## Au$_{5}$NiAs (space group #123)
PET-OMat-S (machine-learned potential) results
ΔE$_{f}$: 0.1 eV/atom

## La5As4Sb (space group Immm)
MS-PBEl results
remark: doubtful: it includes the strain energy of another functional's geometry
ΔE$_{f}$: -1.6 eV/atom